DFT results

1. ZnO (zinc oxide), K-on-Zn substitution, charge state -1, free-carrier scattering neglected, defect concentration 1 × 10²⁰ cm⁻³, directionally averaged: r2SCAN + T-matrix and Boltzmann transport (remark: this method missed its lab check on dopants that give free carriers; the defect's scattering is probably a little low) lattice thermal conductivity at 300 K with a boundary scattering length of 20 nm 9.08 W/(m·K), lattice thermal conductivity at 300 K with a boundary scattering length of 100 nm 15.6 W/(m·K), lattice thermal conductivity at 300 K with a boundary scattering length of 1000 nm 22.7 W/(m·K)
2. 3C-silicon carbide, C-site Na (Na_C), charge +2, 1 unpaired electron, Na relaxed off the site, no free-carrier scattering: HSE06 (partly with r2SCAN force constants) + T-matrix and Boltzmann transport (remark: the same calculation in r2SCAN missed its lab check on dopants that give free carriers; the defect's scattering is probably a little low; leaves out scattering by the defect's spin or reorientation; rough, as it's largely extrapolated to long waves; from a small supercell, whose images affect the defect strongly; rough, as an atom is too loosely held to be harmonic) phononic thermal conductivity at 300 K with 1 × 10²¹ defects per cubic centimetre 56.6 W/(m·K)